1. monoclinic AmCl$_{2}$ (space group P2$_{1}$/c): DFT (PBEsol) Debye temperature from elastic constants 147.1 K
2. NiCu2Al4 (space group Cmmm), on the lattice of IrCu2Al4: BEEF-vdW Debye temperature from elastic constants 490.7 K
3. Sc2ZrIn (space group P4/mmm): r2SCAN meta-GGA Debye temperature from elastic constants 338.5 K
4. rhombohedral yttrium hypocarbide (space group R-3m): HSE06 hybrid DFT Debye temperature from elastic constants 331.0 K
5. monoclinic Sc$_{4}$SnAsTe$_{2}$ (space group P2/m): HSE06 hybrid DFT Debye temperature from elastic constants 328.3 K
6. ScZrP2 (space group R-3m): DFT (PBEsol) Debye temperature from elastic constants 513.1 K
7. cubic BaBi$_{2}$ (space group Fd-3m): MACE-MPA-0 (machine-learned potential) Debye temperature from elastic constants 78.38 K
8. orthorhombic In$_{3}$B$_{2}$SbAs$_{4}$ (space group Imm2): MACE-MPA-0 (machine-learned potential) Debye temperature from elastic constants 206.7 K